DFT (r2SCAN) predicts that an O atom (bonded to 1 In, 1 Ga and 1 Zn at 1.83 to 2.10 Å) (the higher in coupling of 2 such) in a-InGaZnO4 (cooling rate 3 K/ps) (defect-free, melt-quenched sample 1) (remark: such values missed their lab check; a learned potential made the glass) has a quadrupole coupling C_Q of ¹⁷O of 4.91 MHz and a field-gradient asymmetry η of 0.05.